DFT results

## Li$_2$TeO$_4$ in Cmcm
HSE06@PBE results
computed E$_g$^dir: 3.845 eV